DFT results

S in place of Ni at the NiAl(110)/AlN(000-1) (wurtzite, N-terminated) coincidence interface, one impurity atom per 0.93 nm², near-coincidence match of 8:11 surface cells, in-plane rotation 12.4°, misfit accommodated by straining AlN 3.7% and -2.7% / r2SCAN (remark: not checked against measurements; an idealized interface, with no sites tried inside the AlN; the conductor would break within itself first) / E_seg,FS (substitutional site in bulk NiAl, solute on the NiAl fracture surface, negative if favourable): -4.21 eV
Ru-for-Al substitution at the CSL interface of NiAl(110) and 3C-SiC(111) (Si-terminated), one impurity atom per 1.16 nm², near-coincidence match of 10:14 surface cells, in-plane rotation 10.9°, misfit accommodated by straining SiC 1.4% and -0.6% / r2SCAN (remark: not checked against measurements; an idealized interface, with no sites tried inside the SiC; includes a transfer of charge that parted faces wouldn't have) / solute energy on the SiC fracture surface minus that on a substitutional site in bulk NiAl: 0.63 eV